DFT results

Calculations on the As_O defect (site 7 of 7) in monoclinic Mo2 O9 Zn3 (P21/m) (1 in 18) with r²SCAN yield a net spin magnetisation per cell of 1 μ_B and a max. atomic spin moment m_s of 0.369 μ_B.
With r²SCAN, we obtain for TiRuNiAl (Pmmm) a unit cell dimension a of 3.094 Å, a b-axis lattice constant of 4.082 Å and a c-axis lattice parameter of 4.190 Å.
Calculations on P substituting for Ge in alpha-cristobalite GeO2 (P41212) (1 in 8) with HSE yield a substitution energy of 0.36 eV.
Calculations on a neutral Zn-on-Al antisite in Zn2InAl3O8 (R-3m) (28-atom cell, from the pure elements) with MACE-MPA-0 (machine-learned potential) yield a defect formation enthalpy ΔH_f of 5.40 eV.
Calculations on the Rh_Co defect in monoclinic Co1 Mn1 Sn4 (C2/m) (1 in 4) with r²SCAN (remark: doubtful) yield a substitution energy of -1.43 eV.
With HSEsol, we obtain for the Zn_Be defect (11-fold site) in tetragonal tetraberyllium boride (P4/nmm) (2.5% Zn) a D(E) averaged from about 0.4 eV below to about 0.4 eV above E_F of 0.074 states/eV per atom.
With r²SCAN, we obtain for tetragonal Al1 Au2 Y3 (P4/mmm) a unit cell dimension a of 3.589 Å, a c-axis lattice parameter of 10.83 Å, a density of 8.182 g/cm^3, an average distance from each atom to its closest neighbor of 3.088 Å and an average bond length from Al to its 8 closest atoms of 3.140 Å.
Calculations on the V_Se^0 defect (next to 1 Ti and 2 Zr) in a sheet of Se6 Ti2 Zr1 (27-atom cell) with AM05 yield a work function Φ of 5.02 eV.
Calculations on TaRhCu4 (F-43m) with r²SCAN+rVV10 yield a D(E) averaged from about 0.4 eV below to about 0.4 eV above E_F of 0.381 states/eV per atom.
With optB86b-vdW, we obtain for Ge substituting for C (next to 1 Ti and 3 W) in WTiSiC3 (P3m1) (1 in 12) (remark: doubtful: it includes the strain energy of another functional's geometry) a substitution energy of 1.42 eV.
Calculations on the (110) surface of BaNiSn (P213) (9.7 Å film) with r²SCAN yield a work function Φ of 2.47 eV.
Calculations on orthorhombic In4 La1 Pd2 Y1 (Amm2) with GGA-PBEsol yield a D(E) averaged from about 0.2 eV below to about 0.2 eV above E_F of 0.603 states/eV per atom, a Hill-averaged shear modulus G_H of 34.42 GPa, a polycrystalline Young's modulus (Hill) of 91.32 GPa, a Hill-averaged Poisson ratio of 0.326, an aggregate compressional wave velocity V_P of 3.987 km/s and an aggregate shear-wave velocity V_S of 2.025 km/s.